First-principles data

rhombohedral BiAl2Te2 (R-3m, No. 166) was studied in r²SCAN+D4, where its density equals 5.13 g/cm³.